{"compound": "MgSe₃Sr₂", "space_group": "Immm", "method": "DFT (PBEsol)", "bulk modulus [GPa]": 49}